ωB97M-V/SMD//B3LYP-D4 run on HF₂⁻-mediated Ge–Si bond breaking with NH₄⁺ participation in the SiGe model compound GeH(SiH₃)₂-SiH₃ in water, direct reaction with 1 M pre-associated etchant without forming an adduct, 3 extra explicit solvent waters (remark: this method missed its lab check; ωB97M-V's barriers for Ge and SiGe are far above those from measured etch rates) finished: Gibbs energy barrier at 25 °C (largest rise from the reactants or any minimum reached first) = 175.0 kJ/mol, log10 of the Eyring rate per bond in s⁻¹ (25 °C, 1 mol/L of preassociated etchant) = -17.9
ωB97M-V/C-PCM//B3LYP-D4 run on Ti-O bond breaking by H₃PO₄(aq) in TiO₂ modeled as a Ti(OH)₃-OTi(OH)₃ cluster, explicit solvation +1 H₂O, etchant 1 mol·L⁻¹, initial binding of the incoming group at the metal (remark: this method missed its lab check; rough, as its top isn't a saddle; B3LYP-D4 and ωB97M-V disagree, so the saddle may be misplaced; the metal has fewer neighbors than in many solids, so may react far more easily than its film; the metal may hold too few waters; ωB97M-V's barriers on metals are below measured ones; forms with a further bridge, which can be much lower, were left out) finished: Gibbs energy barrier at 25 °C (largest rise from the reactants or any minimum reached first) = 57.8 kJ/mol, log10 of the Eyring rate per bond in s⁻¹ (25 °C, 1 mol/L of etchant) = 2.7